Within HSE06, the iron technetium bromide Fe$_{2}$TcBr$_{8}$ in #12 is found to have a theoretical least direct gap of 1.73 eV. Within r²SCAN, the niobium ruthenium germanide NbRuGe in #46 is found to have a volume of 15.3 Å³ per atom.